Task: estimate the rev-vdW-DF2 result for an ordered monolayer of the alkyne C12H5F17 (R-C≡CH → RCC* + ½ H2, R = 1H,1H,2H,2H-perfluorodecyl) on clean Al(111) (surface density 2.9 molecules per nm², 1 in each cell) (remark: not checked against measurements).
Answer: WF of the uncoated surface 4.24 eV